Simulation summary

r²SCAN gives Mg$_2$PdGa$_3$ in P6$_3$/mmc (remark: doubtful) a density of states within about 0.4 eV of the Fermi level of 0.258 states/eV per atom. GGA-PBEsol gives In$_4$Se$_3$S$_2$ in C2/m an energy of formation of -0.50 eV per atom. r²SCAN gives the (11$\bar{2}$0) calcium ruthenium trioxide surface in R$\bar{3}$c (5.5-Å-thick slab) (remark: doubtful: the cell isn't fully relaxed) a net moment of 0.40 μB per atom. GGA-PBEsol gives In$_4$PAsBi$_2$ in Amm2 a shear modulus (Hill average) of 17.19 GPa, a Young's modulus (Hill average) of 45.77 GPa, a highest zone-centre vibration of the computed cell of 265.4 cm⁻¹, a Poisson's ratio (Hill average) of 0.331, a longitudinal speed of sound in a polycrystal of 3.268 km/s and a transverse speed of sound in a polycrystal of 1.642 km/s. r²SCAN predicts that a neutral missing Sb atom (site 2 of 2) in Ca$_8$Sb$_5$P in I$\bar{4}$ (28-atom supercell, elemental reference states) has a defect formation energy of 0.61 eV. optB88-vdW gives SnGe in P$\bar{6}$m2 a calculated gap between filled and empty levels of 0.000 eV. PET-OMAD-S (machine-learned potential) predicts that Sn3SiGe in R3m has a transverse speed of sound in a polycrystal of 2.076 km/s and an elastic Debye temperature of 224.6 K. GGA-PBEsol gives a neutral P-on-Sb antisite (next to 4 Ga) in Ga3AlP2Sb2 in Pm (32-atom cell, from the pure elements) a defect formation energy of -0.57 eV. r²SCAN predicts that a neutral Ag-on-Ge antisite in AgInGeO4 in I-4 (28-atom cell, from the pure elements) has a defect formation energy of 7.44 eV. GGA-PBEsol gives a two-dimensional (2D) nanosheet of silicon phosphide an electron affinity of 4.23 eV. BEEF-vdW predicts that the (010) Mg$_2$ScSn$_3$ surface in Cmmm (7.1-Å-thick slab) has a density of states within about 0.2 eV of the Fermi level of 0.504 states/eV per atom. HSE06 gives the (010) lead hafnate surface in P2$_1$/m (5.1-Å-thick slab) an ionization potential of 6.28 eV. PBEsol+D3(BJ) gives a neutral missing Ba atom in BaLaNO in Pmc2$_1$ (cell size N$_{atoms}$ = 32) a net spin moment of the cell of 2 μB and a largest spin moment on one atom of 0.577 μB. TM gives MoPd$_4$ in I4/m a density of states within about 0.4 eV of the Fermi level of 0.798 states/eV per atom. r²SCAN predicts that the (010) Y$_3$CoTe surface in P2$_1$/m (5.8-Å-thick slab) has a density of states within about 0.2 eV of the Fermi level of 0.940 states/eV per atom. GGA-PBEsol gives a neutral La vacancy in La2RuPt3P4 in P-4m2 (30-atom cell) a density of states within about 0.4 eV of the Fermi level of 0.523 states/eV per atom.